Simulation summary

* FeB-type TiSi [Pnma], (001) surface, 12.4 Å film: r²SCAN calculated band gap 0.00 eV [lab value: bulk TiSi (Pnma): band gap 0 eV (metallic, no gap)]